Computed values

Formula; Symmetry; Theory; Formation energy from the elements [eV/atom]
Ca2Li2MgO4; R-3m, no. 166; r2SCAN; -2.57